Computed values

Compound & System & Method & Remark & ⁶⁷Zn electric quadrupole coupling e²qQ/h [MHz] & η$_{EFG}$ & ∫(ρ↑ − ρ↓) dV over the atom's Voronoi cell [electrons] & Local s-channel spin population (PAW-sphere projection) [electrons] & Atomic p spin population ρ$_{p}$ (PAW sphere) [electrons] & N$_{d}$↑ − N$_{d}$↓ in the atom's PAW sphere [electrons] \\
\hline
ZnO & defect pair of a vacancy on the oxygen sublattice and a silver-for-zinc substitution, charge 0, spin 1/2, about Cs symmetry, nucleus: Zn with 3 O at 1.94 to 1.95 Å, 2.77 Å from the atom with the most spin, mean of 2 alike & DFT-HSE06 & this charge is never the stable one & 34.5 & 0.06 & 0.139 & 0.017 & 0.029 & 0.009 \\